Calculated properties

[BEEF-vdW] Ag1 S6 Ti3(11-20) surface in #148, slab thickness = 5.8 Å: work function = 5.25 eV
[HSE06] B2 W3(101) surface in #127, slab thickness = 5.6 Å: work function = 4.19 eV
[LDA] Au2 Cu2 Sn1(100) surface in #127, slab thickness = 13.8 Å: work function = 4.73 eV
[r2SCAN+D4] Ag3 Au3 Mg2(100) surface in #71, slab thickness = 9.6 Å (remark: doubtful): work function = 4.26 eV
[PBEsol] Al1 O6 Ta2(001) surface in #136, slab thickness = 8.9 Å: work function = 4.38 eV
[r2SCAN] MoCoGa in F-43m, (110) surface, 9.8 Å film: work function = 4.49 eV
[PBEsol] C1 N1 Ta2(11-20) surface in #156, slab thickness = 6.5 Å: work function = 4.02 eV
[r2SCAN] Mo1 P2(100) surface in #36, slab thickness = 9.4 Å: work function = 4.30 eV
[PBEsol] Al3 Ni1 Y3 Zn2(10-10) surface in #189, slab thickness = 6.0 Å: work function = 3.03 eV
[r2SCAN+SOC] MgZr2In in I4/mmm, (100) surface, 10.9 Å film: work function = 3.87 eV
[PBEsol] Au5 Hf3(110) surface in #123, slab thickness = 9.9 Å: work function = 4.49 eV
[PBEsol] Ag3Te2 in P-421m, (001) surface, 15.4 Å film: work function = 4.98 eV
[HSE06] Ag3 Cu1, (110)-oriented film, ~8 Å slab cut parallel to the {100} planes of the cubic parent structure (remark: doubtful): work function = 3.97 eV
[HSE06+D3(BJ)] PdZrMoSe6 in Cm, sheet, 2 layers (remark: doubtful): work function = 5.77 eV
[r2SCAN] Ir2 Mn1 Ni6(001) surface in #2, slab thickness = 21.6 Å (remark: not the ground state): work function = 4.41 eV
[PBEsol] Mg2Pd2In3 in C2/m, (110) surface, 7.8 Å film (remark: doubtful: the cells may differ in a second way, such as a distortion that only some of them made, so their differences needn't come from the stated change): work function = 3.79 eV
[r2SCAN+rVV10] C1 Cr1 Ga1 Ta1(11-20) surface in #164, slab thickness = 6.0 Å: work function = 3.97 eV
[optB88-vdW] Ga2 Hf1 Mo2(101) surface in #127, slab thickness = 10.6 Å: work function = 3.67 eV
[LDA] Ca3 Zn1(100) surface in #62, slab thickness = 11.8 Å: work function = 1.68 eV
[HSE12s] Co2 Ga1 Ir1(110) surface in #216, slab thickness = 6.2 Å: work function = 4.72 eV
[HISS+SOC] As1 Sn3 Te2(001) surface in #12, slab thickness = 19.7 Å: work function = 4.84 eV
[LDA] Al1 Ir2 W1, (110)-oriented film, ~10 Å thick, outermost Al replaced by Ag: work function = 5.11 eV
[PBEsol] Bi1 Ge1 Y1(001) surface in #63, slab thickness = 12.4 Å: work function = 3.86 eV
[r2SCAN] Bi1 Pd4 Pt4(100) surface in #139, slab thickness = 16.9 Å: work function = 4.81 eV
[PBEsol] NbPdSi in Pnma, (110) surface, 4.9 Å film: work function = 4.59 eV
[BEEF-vdW] Hf3Zr2S6Te4 in Cm, sheet, 2 layers: work function = 5.23 eV
[PBEsol+SOC] Co3 Rh1(0001) surface in #194, slab thickness = 4.1 Å: work function = 5.09 eV
[HSE06] S3 Sc2 Y1(10-10) surface in #164, slab thickness = 9.6 Å: work function = 3.67 eV
[r2SCAN+rVV10] Sb1 Se4 Ti1 in #12, two-dimensional crystal, number of layers: 1 (remark: doubtful): work function = 5.68 eV
[PBEsol] Ca2 Ga6 Zn1(110) surface in #12, slab thickness = 15.1 Å: work function = 3.33 eV
[HSE06] Au1 Cu1(101) surface in #141, slab thickness = 10.3 Å: work function = 4.55 eV
[HSE03] Ga1 O1, (110)-oriented film, with a thickness of about 9 Å: work function = 5.19 eV